First-principles data

Calculations on CoRh3Sb8 (P1) with DFT-r2SCAN yield an alloy formation enthalpy from the P21/c parent compounds RhSb2 and CoSb2 of 6.738 meV atom⁻¹.